* CdLi₂Se₄Si in I4̄, No. 82: r²SCAN lowest optical phonon at the zone centre (negative if imaginary) 59.14 cm⁻¹
* Al₄NiPb in P4/mmm, No. 123: GGA-PBEsol lowest optical phonon at the zone centre (negative if imaginary) 77.66 cm⁻¹
* Nb3Ga2 in P4/mbm: GGA-PBEsol lowest optical phonon at the zone centre (negative if imaginary) 104.1 cm⁻¹
* Ag2TaNb5O16 in P1: r²SCAN lowest optical phonon at the zone centre (negative if imaginary) 58.72 cm⁻¹, mean electronic relative permittivity 5.708, long-wavelength refractive index (mean over directions) 2.389
* AsB₄N₂P in Pm, No. 6, pressure: 4.5 GPa: SevenNet-0 (machine-learned potential) (remark: doubtful: it relaxed to a cell whose proportions differ from the given one's by over 8%) lowest optical phonon at the zone centre (negative if imaginary) 195.7 cm⁻¹
* AsBi₂Ca₄Cu₂Sb in Cm, No. 8: GGA-PBEsol lowest optical phonon at the zone centre (negative if imaginary) 38.16 cm⁻¹
* Mg₄SeTe₃ in R3m, No. 160: GGA-PBEsol lowest optical phonon at the zone centre (negative if imaginary) 29.05 cm⁻¹, mean electronic relative permittivity 5.464, long-wavelength refractive index (mean over directions) 2.337, birefringence (extraordinary less ordinary index) 0.001
* NaNb₃O₈ in C2/c, No. 15: GGA-PBEsol lowest optical phonon at the zone centre (negative if imaginary) 72.05 cm⁻¹, mean electronic relative permittivity 5.483, long-wavelength refractive index (mean over directions) 2.342
* Ca₂Rh in I4/mmm, No. 139: optB88-vdW lowest optical phonon at the zone centre (negative if imaginary) 107.2 cm⁻¹
* CuGa2AsS2 in I-4m2: HSE lowest optical phonon at the zone centre (negative if imaginary) 74.30 cm⁻¹
* TaV2N3 in R32: PET-OMat-S (machine-learned potential) lowest optical phonon at the zone centre (negative if imaginary) 289.9 cm⁻¹
* CoCuRhTa in F4̄3m, No. 216: HSE lowest optical phonon at the zone centre (negative if imaginary) 169.8 cm⁻¹
* Hf2Ni in I4/mcm: vdW-DF-cx lowest optical phonon at the zone centre (negative if imaginary) 94.20 cm⁻¹
* AlNbPt₂ in P4/mmm, No. 123: HSE lowest optical phonon at the zone centre (negative if imaginary) 85.45 cm⁻¹
* Ca2MoO5 in C2: HSEsol lowest optical phonon at the zone centre (negative if imaginary) 168.0 cm⁻¹
* AlAsIn₃P₂Sb in P1, No. 1, +1% strain applied along the [010] axis: r²SCAN lowest optical phonon at the zone centre (negative if imaginary) 60.94 cm⁻¹